Computed values

hexagonal ordered Hf$_{0.5}$Ti$_{0.5}$N (P$\bar{6}$m2, No. 187) / PBEsol / density of states within about 0.4 eV of the Fermi level 0.278 states/eV per atom
rock-salt NaCl (Fm$\bar{3}$m, No. 225), point defect $\mathrm{S_{Cl}}$, 1/27 substitution / PBEsol / lattice constant a 5.616 Å / mean distance from the doped site to its 6 nearest neighbours 2.842 Å / change in volume per atom 0.291 %